{"formula": "LaY2In3Te6", "sg": "C2/m", "case": "Bi_Te (site 2 of 2), 1 of 18 replaced", "xc": "HSE06", "energy of substitution [eV]": 1.83}
{"formula": "LuPd2Si", "sg": "Pnma", "xc": "PBEsol", "density of states N(E) averaged over approximately E_F ± 0.4 eV [states/eV per atom]": 0.382}
{"formula": "CaGa2Al", "sg": "Pnma", "case": "Ga_Al (q = 0), 32 atoms/cell", "xc": "HISS", "density of states N(E) averaged over approximately E_F ± 0.4 eV [states/eV per atom]": 0.240}
{"formula": "CdZn3S2Se2", "sg": "P-4m2", "case": "N_S, 1 of 8 replaced", "xc": "r²SCAN", "lattice constant a [Å]": 3.926, "length of lattice vector c [Å]": 11.33, "average nearest-neighbor distance at the 4-coordinate dopant site [Å]": 2.065, "volume change per atom [%]": -3.103}